Task: estimate the ωB97X-D3(BJ) result for gaseous Co(NH2) (name: amidocobalt).
Answer: zero-point vibrational energy 0.643 eV

Q: What does ωB97X-D3(BJ) give for gaseous V(O)H3 (name: trihydridooxovanadium)?
A: The zero-point vibrational energy is 0.625 eV, the lowest harmonic wavenumber ν̃_min is 579 cm-1 and the maximum harmonic vibrational wavenumber is 1925 cm-1.

Q: What does ωB97X-D3(BJ) give for gaseous NbH2 (name: niobium dihydride)?
A: The zero-point vibrational energy is 0.251 eV.

Q: What does ωB97X-D3(BJ) give for gaseous GaMe(iPr)⁺ (singlet, cation of: isopropyl(methyl)gallium)?
A: The zero-point vibrational energy is 3.536 eV.

Q: What does ωB97X-D3(BJ) give for gaseous AlMe2(CF3)⁺ (doublet, cation of: dimethyl(trifluoromethyl)aluminium)?
A: The zero-point vibrational energy is 2.324 eV.

Q: What does ωB97X-D3(BJ) give for gaseous VO2F (name: fluorodioxovanadium)?
A: The zero-point vibrational energy is 0.233 eV.

Q: What does ωB97X-D3(BJ) give for gaseous InCl2I⁻ (doublet, anion of: dichloroiodoindium)?
A: The zero-point vibrational energy is 0.062 eV.

Task: estimate the ωB97X-D3(BJ) result for gaseous WO2Et2⁻ (doublet, anion of: diethyldioxotungsten).
Answer: zero-point vibrational energy 3.642 eV